Simulation summary

At the B1WC level, PdPtSe2O6 (space group P-1) (-3% strain applied along the [001] axis) shows a calculated direct gap Eg,dir of 2.589 eV.
At the LDA level, CSe2 (space group Pbcn) (at a pressure of 6 GPa) shows an electron effective mass of 0.52 m_0.
Measurements on ReB2 (hexagonal, P63/mmc) find a density of 12.68 g/cm³ (theoretical density from lattice). According to r²SCAN, ReB2 (space group P63/mmc) has a volumetric mass density of 12.95 g/cm3, an average nearest-neighbor distance of 1.899 Å, an a-axis length of 2.970 Å and an average distance from the Re site to its 10 nearest neighbors of 2.332 Å.
At the r²SCAN level, La2ZrO2 (space group I4/mmm) shows a V/N of 25.9 Å^3/atom.
According to r2SCAN+D3(BJ), Ta2Mo2S7Te (space group P3m1) (-1% strain applied along the [1-100] axis) has a mean lateral strain ε_lat of 0.207 %.
At the PBEsol level, Pd3NiZn2 (space group P4/mmm) (remark: without LO-TO splitting) shows a highest optical phonon frequency at Γ of 224 1/cm.
At the r²SCAN level, HgGeS (space group Pmn21) shows a hole effective mass mh* harmonically averaged over directions of 0.621 m_0.
According to WC, TiRh4Al5 (space group P4/mmm) has a D(E) averaged from about 0.2 eV below to about 0.2 eV above EF of 0.347 states/eV per atom.
According to PBEsol, BeZnPb2As4 (space group I-42m) has a calculated band gap of 0.00 eV.
According to GFN1-xTB (tight binding), Ga4SbN3 (space group P63mc) has a V/N of 16.1 Å^3/atom.
At the TM level, BaNbP2O8 (space group P-3m1) (shear strain of +3.38% between the [0001] and [1-100] directions) (remark: doubtful: a missing or small moment may come from starting with too little spin, or none) shows a D(E) averaged from about 0.4 eV below to about 0.4 eV above EF of 0.381 states/eV per atom.
According to HSE06, Rb2InBr4Cl (space group I4mm) has a calculated direct gap Eg,dir of 3.912 eV.
At the MS-PBEl level, V2CoIn (space group Immm) shows a D(E) averaged from about 0.2 eV below to about 0.2 eV above EF of 1.029 states/eV per atom and a Fermi-surface average of vF of 2.312 10⁵ m/s.
According to SevenNet-l3i5 (machine-learned potential), Fe3Pt2Ni (space group P3m1) has an E_f of 0.00 eV per atom.
At the TASK level, BaSCl (space group C2/m) (remark: doubtful) shows a hole effective mass mh* harmonically averaged over directions of 3.343 m_0.
According to PBEsol, Cu2C2N2TeSe (space group P3m1) has an electron effective mass of 0.41 m_0.
At the r2SCANh level, HgMg7S6Se2 (space group P3m1) shows a calculated direct gap Eg,dir of 2.401 eV.
At the r²SCAN level, Mg2FeCu3 (space group R-3m) (remark: not the ground state) shows a V/N of 14.4 Å^3/atom.
At the WC level, ScIrCoGe (space group F-43m) shows a D(E) averaged from about 0.2 eV below to about 0.2 eV above EF of 0.327 states/eV per atom, a Fermi-surface average of vF of 4.456 10⁵ m/s, a spin polarization near the Fermi level of 89.52 % and a largest local magnetic moment (spin contribution) of 0.977 Bohr magnetons.
At the SevenNet-l3i5 (machine-learned potential) level, RbCo3O6 (space group C2/m) ((010) plane strained biaxially by +1%) shows a V/N of 14.2 Å^3/atom.
According to r2SCAN+rVV10, ordered Sr0.5Ca0.5N2 (space group C2) (at a pressure of 8 GPa) has a D(E) averaged from about 0.2 eV below to about 0.2 eV above EF of 0.391 states/eV per atom.
According to vdW-DF-cx, Ta2Au2C (space group R-3m) has a V/N of 15.3 Å^3/atom.
According to WC, ScTi2FeO6 (space group R3) has a D(E) averaged from about 0.2 eV below to about 0.2 eV above EF of 0.383 states/eV per atom, a spin polarization near the Fermi level of -98.44 % and a largest local magnetic moment (spin contribution) of 3.368 Bohr magnetons.
According to N12, Ta5W4Ni (space group P4/mmm) has a V/N of 16.1 Å^3/atom.
At the PBEsol level, TaMoSi2C4 (space group P3m1) (P3m1 order with 40% unlike pairs) shows a V/N of 11.9 Å^3/atom.
At the SOGGA level, Nd2Co2Al (space group Immm) (remark: doubtful: the average over energy may be far from the value at the Fermi level itself, and can even change the other way) shows a D(E) averaged from about 0.2 eV below to about 0.2 eV above EF of 2.897 states/eV per atom.
According to PBEsol, PbSO3 (space group P21/m) (shear strain of +2.4% between the [010] and [100] directions) has an electron effective mass of 0.70 m_0.
According to PET-MAD-S 1.6 (machine-learned potential), Sn2Cd3Se3Te2 (space group R-3m) has a bulk modulus of 53 GPa.
At the r²SCAN level, GaAsO3 (space group R3m) shows an electron effective mass of 0.37 m_0.
At the vdW-DF-C09 level, C4H5N3Se5 (space group P-1) shows a hole effective mass mh* harmonically averaged over directions of 1.268 m_0.
According to LDA, Ti4InPbN2 (space group P-6m2) ((0001) plane strained biaxially by -2.4%) has a calculated band gap of 0.00 eV.
According to PBEsol, Pb2AuCuS2F2 (space group P-4m2) has an electron effective mass of 0.34 m_0.